DFT results

- stishovite (silica) in P4₂/mnm, -1.2% [110] uniaxial strain: DFT-PBE E_strain 2.117 meV/atom, applied uniaxial stress (σ > 0 for tension) -6.540 GPa